| crystal | symmetry | system | theory | remark | result |
|---|---|---|---|---|---|
| SiC | P63mc | N on Si's site at the Si core of the Frank partial of vacancy type, 4H polytype, Burgers vector 1/4[0001], line along ⟨11-20⟩, fault plane (0001), lowest core structure found, one defect per 12.3 Å of line | HSE06 on r2SCAN geometries | the same calculation in r2SCAN missed its lab check in Si; the core shifts or is rebuilt, so it depends on the defects' spacing | binding energy to the dislocation (positive if they attract, Fermi level 0.59 eV above the valence band) 5.55 eV; binding energy to the dislocation (positive if they attract, Fermi level 2.27 eV above the valence band) 5.62 eV |
| elemental silicon (Si) | No. 227 | Tl substituting for Si at the Lomer dislocation, Burgers vector 1/2⟨110⟩, line along ⟨110⟩, glide plane (001), core structure: 5/7 ring, one defect per 15.4 Å of line | HSE06 on r2SCAN geometries | the same calculation in r2SCAN missed its lab check; the crystal between the cell's cores is strongly sheared | binding energy to the dislocation (positive if they attract, charge -1) 1.58 eV |
| gallium monoarsenide (GaAs) | No. 216 | Ni_i at the Ga core of the Lomer edge dislocation, Burgers vector 1/2⟨110⟩, line along ⟨110⟩, glide plane (001), core structure: 5/7 ring, one defect per 16.0 Å of line | r²SCAN | this method missed its lab check in Si; may be much too strong, as the cell's other dislocations add to the shear; includes the potential of a charged line, which depends on the cell; the crystal between the cell's cores is strongly sheared | binding energy to the dislocation (positive if they attract, Fermi level 0.24 eV above the valence band) 0.73 eV; binding energy to the dislocation (positive if they attract, Fermi level 0.37 eV above the valence band) 0.63 eV |